According to DFT (PBEsol), YNi3ZnAl [P2/m] has a density of electronic states g(E) within roughly 0.2 eV on either side of the Fermi level of 0.687 states/eV per atom, a VRH shear modulus G of 64.92 GPa, a Hill Young's modulus E_H of 168.1 GPa, a directionally averaged bare plasma frequency of 4.739 eV, a bulk resistivity × MFP, directional mean of 10.82 10⁻¹⁶ Ω m² and an isotropic Poisson ratio (VRH) of 0.294.

At the r2SCAN+rVV10 level, CaNbB4 [P6/mmm] shows a density of electronic states g(E) within roughly 0.2 eV on either side of the Fermi level of 0.312 states/eV per atom, a directionally averaged bare plasma frequency of 4.542 eV, an unscreened plasma energy in the basal plane of 5.036 eV, an intraband plasma frequency ω_p (E ∥ c) of 3.340 eV, a bulk resistivity × MFP, directional mean of 12.66 10⁻¹⁶ Ω m² and an ab-plane ρ × λ of 10.83 10⁻¹⁶ Ω m².

At the PBEsol+D3(BJ) level, SnPb2CGe2 [I-4m2] (+3.6% shear strain between [001] and [110]) shows a density of electronic states g(E) within roughly 0.2 eV on either side of the Fermi level of 0.277 states/eV per atom.

At the HSE06 hybrid DFT level, CaLaCu2As2 [P-3m1] (on the lattice of CaLaPd2As2) shows a density of electronic states g(E) within roughly 0.2 eV on either side of the Fermi level of 0.270 states/eV per atom.